Q: What does rev-vdW-DF2 give for a neutral vacancy on the N sublattice (V(N)) in Nb3CN2 (P-6m2) (vs. pure elements, 24 atoms/cell) (remark: doubtful: it includes the strain energy of another functional's geometry)?
A: The formation enthalpy is 4.18 eV.

Task: estimate the PET-OMat-S (machine-learned potential) result for a neutral Ti-on-Zr antisite (Ti(Zr)) in ZrTiCSe (R3m) (vs. pure elements, 28 atoms/cell).
Answer: formation enthalpy 0.39 eV

Q: What does r2SCAN give for a neutral Co vacancy (4-fold site) in Co3S4 (I41/amd) (28-atom cell, Co-rich) (remark: doubtful: it includes the strain energy of another functional's geometry)?
A: The formation enthalpy is 1.16 eV.

Task: estimate the MACE-MPA-0+D3(BJ) (machine-learned potential) result for a neutral vacancy on the Hf sublattice (V(Hf)) in Y2Hf2O7 (C2/m) (vs. pure elements, 33 atoms/cell).
Answer: formation enthalpy 16.04 eV

Q: What does PBEsol give for neutral interstitial O (O(i)) in MnSe (P-3m1) (in the selenium-rich limit, using a cell of 36 atoms)?
A: The formation enthalpy is -0.46 eV.

Task: estimate the SevenNet-l3i5 (machine-learned potential) result for a neutral Ge-on-Si antisite in SiGe (Pmma) (under +3% of biaxial strain in the (010) plane ({110} on the underlying cubic axes), 32-atom cell, Si-rich).
Answer: formation enthalpy -0.04 eV

Task: estimate the optB88-vdW result for neutral interstitial B (B(i)) in δ-HfN (in the hafnium-rich limit, using a cell of 54 atoms) (remark: doubtful: it includes the strain energy of another functional's geometry).
Answer: formation enthalpy 3.41 eV

Task: estimate the PET-OMat-S (machine-learned potential) result for a neutral vacancy on the Si sublattice (V(Si)) (next to 1 Ge and 3 Sn) in Si4Ge3Sn (P3m1) (vs. pure elements, 32 atoms/cell).
Answer: formation enthalpy 1.01 eV

Q: What does PBE give for a neutral vacancy on the Ga sublattice (V(Ga)) in InGaAl2N4 (Pm) (vs. pure elements, 32 atoms/cell)?
A: The formation enthalpy is 6.99 eV.

Q: What does LDA give for a neutral vacancy on the Ga sublattice (V(Ga)) (site 2 of 3) in Ga3AlN4 (P3m1) (vs. pure elements, 32 atoms/cell)?
A: The formation enthalpy is 7.97 eV.

Q: What does PBE+D3(BJ) give for a neutral vacancy on the O sublattice (V(O)) (site 1 of 4) in MgSn3O4 (P2_1/m) (vs. pure elements, 32 atoms/cell)?
A: The formation enthalpy is 3.88 eV.

Task: estimate the PBE result for a neutral vacancy on the Ta sublattice (V(Ta)) (site 2 of 2) in TaWN2 (Pmm2) (vs. pure elements, 24 atoms/cell).
Answer: formation enthalpy 0.64 eV

Task: estimate the PBE result for neutral interstitial F (F(i)) in Ga4AlPSb4 (Cm) (vs. pure elements, 30 atoms/cell) (remark: doubtful).
Answer: formation enthalpy -2.92 eV

Task: estimate the PET-OMAD-S (machine-learned potential) result for a neutral As-on-P antisite (As(P)) in Ga3PAsSb (P3m1) (vs. pure elements, 24 atoms/cell).
Answer: formation enthalpy 0.05 eV

Q: What does LDA give for a neutral vacancy on the Te sublattice (V(Te)) (next to 3 Sb) in BiSb3S3Te3 (Cm) (vs. pure elements, 30 atoms/cell) (remark: doubtful: it includes the strain energy of another functional's geometry)?
A: The formation enthalpy is 1.45 eV.

Task: estimate the SevenNet-0 (machine-learned potential) result for a neutral vacancy on the Ni sublattice (V(Ni)) in LiNiAl2 (Fm-3m) (vs. pure elements, 32 atoms/cell).
Answer: formation enthalpy 1.95 eV

Task: estimate the MS2 result for a neutral vacancy on the Li sublattice (V(Li)) in CsCl-type LiPb (in the lead-rich limit, using a cell of 32 atoms) (remark: doubtful).
Answer: formation enthalpy 0.36 eV

Q: What does PET-OMat-S+D3(BJ) (machine-learned potential) give for a neutral vacancy on the As sublattice (V(As)) (site 2 of 4) in GaAlAs2 (Cm) (biaxial ε∥ = -0.8% in (100) ({0001} in hexagonal indices), 32 atoms/cell, μi from the pure elements)?
A: The formation enthalpy is 3.35 eV.

Q: What does MACE-MPA-0 (machine-learned potential) give for a neutral Cu vacancy in PtCuAl3 (P3m1) (30-atom cell, from the pure elements)?
A: The formation enthalpy is 0.80 eV.

Q: What does PBEsol give for the neutral In self-interstitial (In(i)) in In2GaAl2P5 (Cm) (vs. pure elements, 30 atoms/cell)?
A: The formation enthalpy is 3.51 eV.

Task: estimate the LDA result for a neutral Se vacancy in a sheet of TiSSe (36-atom cell, from the pure elements) (remark: doubtful: it includes the strain energy of another functional's geometry).
Answer: formation enthalpy 1.57 eV

Q: What does PET-OMAD-S (machine-learned potential) give for a neutral vanadium-on-Zr antisite in MgCu2-type ZrV2 (in the vanadium-rich limit, using a cell of 24 atoms)?
A: The formation enthalpy is 0.64 eV.

Task: estimate the PBE result for neutral interstitial H (H(i)) in TiTaCo6 (P4/mmm) (vs. pure elements, 32 atoms/cell) (remark: doubtful: it includes the strain energy of another functional's geometry).
Answer: formation enthalpy -0.23 eV

Task: estimate the MACE-MPA-0 (machine-learned potential) result for a neutral vacancy on the P sublattice (V(P)) (site 5 of 7) in InAl6P7 (Cm) (vs. pure elements, 42 atoms/cell).
Answer: formation enthalpy 3.60 eV

Q: What does r2SCAN give for a neutral B vacancy in LaB6 (Pm-3m) (28-atom cell, La-rich)?
A: The formation enthalpy is 2.83 eV.

Task: estimate the PBEsol result for a neutral Fe-on-Pd antisite in Fe4CoPdNi2 (Amm2) (32-atom cell, from the pure elements).
Answer: formation enthalpy 0.31 eV

Task: estimate the PBEsol result for a neutral vacancy on the C sublattice (V(C)) (site 1 of 4) in GeSi9C4 (Cm) (vs. pure elements, 42 atoms/cell).
Answer: formation enthalpy 0.72 eV

Q: What does PET-OMat-S+D3(BJ) (machine-learned potential) give for a neutral vacancy on the Bi sublattice (V(Bi)) (site 3 of 3) in Ca2Mg4AsBi3 (P3m1) (vs. pure elements, 30 atoms/cell)?
A: The formation enthalpy is 2.37 eV.

Task: estimate the PBE result for a neutral Se-on-Sn antisite (Se(Sn)) in SnPt2Se6 (P-3m1) (vs. pure elements, 36 atoms/cell) (remark: doubtful: it includes the strain energy of another functional's geometry).
Answer: formation enthalpy 1.13 eV

Task: estimate the PET-OMat-S (machine-learned potential) result for a neutral Hf-on-Ti antisite (Hf(Ti)) (site 3 of 4) in Hf3TaTi4Si8 (Pm) (vs. pure elements, 32 atoms/cell).
Answer: formation enthalpy -0.08 eV

Q: What does LDA give for a neutral vacancy on the P sublattice (V(P)) in zincblende AlP (in the phosphorus-rich limit, using a cell of 54 atoms) (remark: doubtful: it includes the strain energy of another functional's geometry)?
A: The formation enthalpy is 4.27 eV.

Task: estimate the MACE-MPA-0+D3(BJ) (machine-learned potential) result for a neutral Zr vacancy (site 2 of 2) in Zr2GeSiO8 (Cmm2) (24-atom cell, from the pure elements).
Answer: formation enthalpy 14.48 eV